Ag4Sn2Se5 [P-1], substitutional S impurity at the Se site (S_Se) (next to 6 Sn), sublattice concentration 1/15 | r²SCAN+SOC | DOS near EF (about ±0.4 eV) 0.463 states/eV per atom
LaAg2AlIn [P4/mmm] | WC | DOS near EF (about ±0.4 eV) 0.649 states/eV per atom